G0W0@r²SCAN predicts that Ba3SiO5 (space group I4/mcm) has a calculated excess of the least direct gap over the band gap by G0W0, before the exciton of 0.03 eV.

HSE gives Ba3Bi2O6 (space group I4/mmm) a calculated band gap of 1.09 eV.

r²SCAN predicts that a (211)-oriented surface of pyrochlore lanthanum dititanate (space group No. 227) has a surface energy of 1.38 J/m2.

r²SCAN gives a (100)-oriented surface of Ni2GeP (space group No. 57) (spin-paired calculation) a work function of 4.85 eV.